As2Se3 (space group C2/m), C on As's site, on the 4i site with 3 Se neighbours at a mean 2.47 Å / HSE06 / nearest-neighbour C–Se distance, charge state +1: 1.85 Å / displacement of C from the lattice site in charge state +1: 0.87 Å / nearest-neighbour C–Se distance, charge state -1: 1.83 Å / displacement of C from the lattice site in charge state -1: 1.28 Å
zinc(II) selenide (ZnSe), point defect C(Zn) / HSE06 / nearest-neighbour C–Se distance, charge state +2: 2.05 Å / displacement of C from the lattice site in charge state +2: 0.02 Å / nearest-neighbour C–Se distance, charge state +1: 1.94 Å / displacement of C from the lattice site in charge state +1: 0.53 Å / nearest-neighbour C–Se distance, charge state -1: 1.95 Å / displacement of C from the lattice site in charge state -1: 1.53 Å
Ge4Se3S (space group P-1), point defect C(Ge), atomically ordered alloy, substitution at the 2i Wyckoff site, 3 neighbouring Se atoms, average site–Se distance 2.55 Å / HSE06 / nearest-neighbour C–Se distance, charge state +2: 1.85 Å / displacement of C from the lattice site in charge state +2: 1.23 Å / nearest-neighbour C–Se distance, charge state +1: 1.90 Å / displacement of C from the lattice site in charge state +1: 1.05 Å / nearest-neighbour C–Se distance, charge state 0: 2.00 Å / displacement of C from the lattice site in charge state 0: 0.64 Å